First-principles data

crystal	symmetry	method	remark	mass density [g/cc]	mean nearest-neighbour (NN) spacing [Å]	lattice constant a [Å]	c-axis lattice parameter [Å]	mean interatomic distance between nickel and its 10 nearest neighbouring atoms [Å]	mean interatomic distance between manganese and its 10 nearest neighbouring atoms [Å]
tetragonal Mn3NiSn8	P422, #89	r2SCAN	not the ground state	7.815	2.789	6.614	5.698	2.786	2.871